First-principles data

InNi2Sn3 (Fmm2, #42)
functional: DFT (r2SCAN)
cell volume per atom: 19 A^3/atom

BaGaPbH (P3m1)
functional: DFT-PBE
cell volume per atom: 26 A^3/atom

Cl5KSr2 (I4/mcm, #140)
functional: r2SCAN+rVV10
cell volume per atom: 27 A^3/atom

AsISr2 (R-3m, #166)
functional: hybrid DFT (HSE06)
cell volume per atom: 36 A^3/atom

Li4MoPdSi2 (R3m, #160)
functional: DFT (r2SCAN)
cell volume per atom: 14 A^3/atom

ordered PdGa0.5Al0.5 (Fm-3m, #225)
functional: DFT-PBEsol
cell volume per atom: 14 A^3/atom

Ca2Cd7Mg2 (Ibam, #72)
functional: DFT-PBEsol
cell volume per atom: 23 A^3/atom

Rh3SiY2 (R-3m, #166)
functional: DFT (r2SCAN)
cell volume per atom: 17 A^3/atom

Br5K2NbO (P2, #3), non-spin-polarized
functional: r2SCAN+rVV10
cell volume per atom: 32 A^3/atom

Os2Rh (P6_3/mmc, #194)
functional: DFT (r2SCAN)
cell volume per atom: 14 A^3/atom

CsRh2Si2 (I4/mmm, #139)
functional: r2SCAN+rVV10
cell volume per atom: 24 A^3/atom

Ba2BiCaP (P-6m2, #187)
functional: DFT (r2SCAN)
cell volume per atom: 38 A^3/atom

ThMgGe (Pnma)
functional: DFT (r2SCAN)
cell volume per atom: 24 A^3/atom

LuOAt (P21/c)
functional: r2SCAN+D4
cell volume per atom: 25 A^3/atom

H3NiTa (Cmcm, #63)
functional: DFT (r2SCAN)
cell volume per atom: 7 A^3/atom

ordered Mg0.6Hg0.4 (P4/mbm, #127)
functional: DFT (r2SCAN)
cell volume per atom: 22 A^3/atom